Computed values

WOF3 (space group P212121)
functional: r2SCAN+U
remark: without LO-TO splitting
ω$_{max}$(Γ): 919 cm-1

MgNiO3 (space group Pnma)
functional: r2SCAN+U
remark: has imaginary modes; without LO-TO splitting
ω$_{max}$(Γ): 676 cm-1